{"formula": "second intermediate in the aqueous cleavage of the Si-Si bond of Si(OH)3-Si(SiH3)(GeH3)2 (a cluster model of SiGe) by OH⁻", "case": "3 further explicit waters, etchant at 1 mol/L, associative path; at this point: with the bond broken and a new group on the center", "xc": "B3LYP-D4/C-PCM", "r(Si–Si_leaving) [Å]": 4.047}
{"formula": "third transition state in the aqueous cleavage of the Si-Si bond of SiH3-SiH3 (a cluster model of silicon) by OH⁻", "case": "2 further explicit waters, etchant at 1 mol/L, associative path; at this point: H transfer", "xc": "B3LYP-D4/C-PCM", "r(Si–Si_leaving) [Å]": 4.116, "absolute value of the imaginary frequency [cm^-1]": 1027}
{"formula": "second transition state in the aqueous oxidation of the Si-Si bond of SiH(OH)-SiH2 in the ring SiH(OH)(SiH2)3 (a cluster model of amorphous silicon) by H2O2", "case": "3 further explicit waters, etchant at 1 mol/L, multistep oxidation; at this point: Si-O forms, Si-Si breaks, O-O breaks and 4 H transfers", "xc": "B3LYP-D4/C-PCM", "r(Si–Si_leaving) [Å]": 2.499, "absolute value of the imaginary frequency [cm^-1]": 242}
{"formula": "fifth transition state in the aqueous cleavage of the Si-Si bond of SiH2(NH2)-SiH3 (a cluster model of silicon-rich nitride) by F⁻", "case": "3 further explicit waters, etchant at 1 mol/L, associative path; at this point: H transfer", "xc": "B3LYP-D4/C-PCM", "r(Si–Si_leaving) [Å]": 4.258, "absolute value of the imaginary frequency [cm^-1]": 1136}
{"formula": "second transition state in the aqueous oxidation of the Si-Si bond of SiF3-Si(GeH3)3 (a cluster model of SiGe) by peracetic acid", "case": "3 further explicit waters, etchant at 1 mol/L, multistep oxidation; at this point: Si-O forms, Si-Si breaks, O-O breaks and H transfer", "xc": "B3LYP-D4/C-PCM", "r(Si–Si_leaving) [Å]": 2.419, "absolute value of the imaginary frequency [cm^-1]": 420}
{"formula": "INT2 for cleavage of the Si-Si bond of the silicon model cluster SiH2(SiH3)-SiH3 by OH⁻ in aqueous solution", "case": "4 further explicit waters, etchant at 1 mol/L, associative path; at this point: with the bond broken and a new group on the center", "xc": "B3LYP-D4/C-PCM", "r(Si–Si_leaving) [Å]": 4.102, "new Si–O bond length [Å]": 1.662, "new bond–leaving group bond angle [deg]": 48}
{"formula": "SiF3-SiH2OH in water", "case": "initial state, bond at the dash not yet attacked", "xc": "B3LYP-D4/C-PCM", "r(Si–Si_leaving) [Å]": 2.350}